Simulation summary

[r²SCAN+SOC] SrTl3 [Pm-3m], (111) surface, 16.9 Å film (remark: doubtful: the cells may differ in a second way, such as a distortion that only some of them made, so their differences needn't come from the stated change): electronic density of states near the Fermi level (within about 0.2 eV) = 0.548 states/eV per atom
[PET-MAD-S 1.6 (machine-learned potential)] Fr3CsCuBr3 [Amm2]: isotropic shear modulus μ (Hill approximation) = 3.17 GPa, VRH-averaged elastic modulus E = 8.56 GPa, highest Γ-point phonon frequency of the simulation cell = 78.39 1/cm, energy relative to the composition-weighted average of Fr4CuBr3 and Cs4CuBr3 in their Cmmm forms = 7.252 meV/atom, Hill-averaged Poisson ratio = 0.351, longitudinal acoustic velocity (polycrystalline average) = 1.722 km s⁻¹
[HSEsol] ordered W0.75Mo0.25O2 [Cm], V_W (q = 0) center (site 3 of 3), 36 atoms/cell: electronic density of states near the Fermi level (within about 0.4 eV) = 0.073 states/eV per atom
[MACE-MPA-0 (machine-learned potential)] GaBiO4 [Cmmm]: formation energy per atom = -1.35 eV atom⁻¹